Computed values

We ran r²SCAN on an O atom (bonded to 1 In, 1 Ga and 1 Zn at 1.81 to 2.18 Å) in a-InGaZnO4 obtained at a quenching rate of 3 K ps⁻¹ (quenched sample no. 2, free of defects) (remark: such values missed their lab check; a learned potential made the glass; the sign means little, as η is near 1) and found that its C_Q (e²qQ/h) of ¹⁷O is 3.19 MHz and its asymmetry parameter η of the electric field gradient tensor is 0.91.